{"formula": "Cl-terminated Si(100)-(2×1), one Cl per surface dimer atom", "case": "reaction Ru(tmm)(CO)3 → Ru(tmm)(CO)2* + CO (Ru(tmm)(CO)3 = tricarbonyl(trimethylenemethane)ruthenium), 1.18 nm² of surface per supercell", "xc": "optB88-vdW//r²SCAN+rVV10", "remark": "r2SCAN+rVV10 missed its lab check on barriers", "reaction barrier from the adsorbed state [eV]": 1.74, "ΔE‡ relative to the separated reactants [eV]": 1.26}
{"formula": "amorphous TiO2 with 4.1 OH per nm², carrying the product of O-H* + Ru(PhEt)(Et-chd) → O-Ru(PhEt)(Et-chd·H)*", "case": "reaction Ru(PhEt)(Et-chd·H)* + H2 → Ru(Et-chd·H)(H2)* + PhEt (with the co-reactant's H-H bond parted), 1.46 nm² cell", "xc": "HSE06-D3(BJ)//r²SCAN+rVV10", "remark": "not checked against measurements; a lower path may exist; an approximate top, which may be no true saddle; one patch of a glass that a learned potential made; the precursor's own reaction is doubtful", "reaction barrier from the adsorbed state [eV]": 1.23, "ΔE‡ relative to the separated reactants [eV]": 1.11}